Sc<sub>4</sub>WMn<sub>5</sub> in #123 (spin-unpolarized) was studied in GGA-PBEsol, where its density of electronic states g(E) within roughly 0.4 eV on either side of the Fermi level equals 1.771 states/eV per atom and its E − E<sub>FM</sub> (FM-initialized reference) equals 170.2 meV per Mn atom.

Ba4Cu2Au in P1 (Cm order) was studied in r2SCAN+D4, where its density of electronic states g(E) within roughly 0.4 eV on either side of the Fermi level equals 0.801 states/eV per atom.

Within AM05, Sc<sub>7</sub>Ni<sub>2</sub>Te<sub>2</sub> in #44 is found to have a density of electronic states g(E) within roughly 0.4 eV on either side of the Fermi level of 0.969 states/eV per atom.

Within r2SCAN-L, Sc<sub>2</sub>BiSb in #156 (P3m1 chemical order, 25% hetero-pairs) is found to have a density of electronic states g(E) within roughly 0.4 eV on either side of the Fermi level of 0.243 states/eV per atom.

Within vdW-DF-C09, WTiSn2Se8 in C2/m (+1% biaxial strain in the (001) plane, other dimensions held) (remark: doubtful: the average over energy may be far from the value at the Fermi level itself, and can even change the other way) is found to have a density of electronic states g(E) within roughly 0.4 eV on either side of the Fermi level of 0.516 states/eV per atom.

Within r²SCAN, Cu<sub>2</sub>HgSnS<sub>4</sub> in #40 is found to have a density of electronic states g(E) within roughly 0.4 eV on either side of the Fermi level of 0.262 states/eV per atom and an E − E(I-42m ordering) of 73.62 meV per atom.

C<sub>20</sub>H<sub>16</sub>Br<sub>4</sub>InS<sub>8</sub>Se<sub>8</sub> in #2 (at p = 2 GPa) was studied in r2SCAN+D3(BJ), where its density of electronic states g(E) within roughly 0.4 eV on either side of the Fermi level equals 0.061 states/eV per atom.

Pd9InPb2 in P-3m1 was studied in r²SCAN, where its density of electronic states g(E) within roughly 0.4 eV on either side of the Fermi level equals 0.638 states/eV per atom.

Ta<sub>4</sub>Nb<sub>7</sub> in #2 ((001) biaxial strain, ε = -1.5%) was studied in LDA (VWN), where its density of electronic states g(E) within roughly 0.4 eV on either side of the Fermi level equals 1.410 states/eV per atom.

Cu<sub>3</sub>Te<sub>6</sub>BrCl<sub>2</sub> in #1 was studied in GGA-PBEsol, where its density of electronic states g(E) within roughly 0.4 eV on either side of the Fermi level equals 0.276 states/eV per atom.

Y<sub>8</sub>C<sub>2</sub>BiPb<sub>3</sub> in #38 ((001) biaxial strain, ε = +0.8%) was studied in HSE, where its density of electronic states g(E) within roughly 0.4 eV on either side of the Fermi level equals 0.383 states/eV per atom.

VCo4Ga3 in I4/mmm was studied in r²SCAN, where its density of electronic states g(E) within roughly 0.4 eV on either side of the Fermi level equals 0.426 states/eV per atom, its spin polarisation near the Fermi level equals 26.06 % and its maximum local spin moment equals 0.809 μ_B.

Y<sub>4</sub>CoNi<sub>3</sub>Ga<sub>8</sub> in #8 was studied in r²SCAN, where its density of electronic states g(E) within roughly 0.4 eV on either side of the Fermi level equals 0.483 states/eV per atom.

Ti<sub>4</sub>Mn<sub>3</sub>Fe in #139 (uniaxial [001] strain of +1.6%) was studied in MS-B86bl, where its density of electronic states g(E) within roughly 0.4 eV on either side of the Fermi level equals 1.122 states/eV per atom.

Within MS0, Ag<sub>2</sub>CdPbSSe<sub>3</sub> in #38 is found to have a density of electronic states g(E) within roughly 0.4 eV on either side of the Fermi level of 0.434 states/eV per atom.

CaCu2O3 in Pmmn (+0.5% biaxial strain in the (001) plane) was studied in MGGAC, where its density of electronic states g(E) within roughly 0.4 eV on either side of the Fermi level equals 0.284 states/eV per atom.

ordered Cu2SnSe0.5S0.5Te2 in #8 (on the lattice of Cu4Ge2SeSTe4) was studied in HSE, where its density of electronic states g(E) within roughly 0.4 eV on either side of the Fermi level equals 0.083 states/eV per atom.

iron(III) sulfide in #163 was studied in HSE, where its density of electronic states g(E) within roughly 0.4 eV on either side of the Fermi level equals 0.042 states/eV per atom, its spin polarisation near the Fermi level equals 50.53 %, its maximum local spin moment equals 1.204 μ_B and its total energy with respect to the C2/m structure equals 82.57 meV per atom.

Experimentally, Co2MnGa (Fm-3m) has an ordered moment of 3 μB (L21, for Mn). Heusler Co<sub>2</sub>MnGa was studied in GGA-PBEsol, where its density of electronic states g(E) within roughly 0.4 eV on either side of the Fermi level equals 0.705 states/eV per atom, its spin polarisation near the Fermi level equals 59.06 % and its maximum local spin moment equals 2.652 μ_B.

MnFe<sub>4</sub>Pt<sub>3</sub> in #6 was studied in r²SCAN, where its density of electronic states g(E) within roughly 0.4 eV on either side of the Fermi level equals 0.671 states/eV per atom and its maximum local spin moment equals 3.844 μ_B.

Within HSE, In<sub>5</sub>MnPt<sub>6</sub> in #71 is found to have a density of electronic states g(E) within roughly 0.4 eV on either side of the Fermi level of 0.285 states/eV per atom, a spin polarisation near the Fermi level of -0.57 % and a maximum local spin moment of 4.508 μ_B.

NiAgB<sub>2</sub>Br<sub>8</sub> in #164 was studied in LDA+U (remark: doubtful: the average over energy may be far from the value at the Fermi level itself, and can even change the other way), where its density of electronic states g(E) within roughly 0.4 eV on either side of the Fermi level equals 0.278 states/eV per atom.

Within TASK, Ti3C2Si in P63/mmc is found to have a density of electronic states g(E) within roughly 0.4 eV on either side of the Fermi level of 0.290 states/eV per atom.

Within GGA-PBEsol, TiCu<sub>3</sub>Al<sub>8</sub> in #21 is found to have a density of electronic states g(E) within roughly 0.4 eV on either side of the Fermi level of 0.415 states/eV per atom.